First-principles data

rVV10 run on C6H2Br2N2O (P2_12_12_1), at p = 4 GPa finished: mean electron effective mass = 3.30 electron masses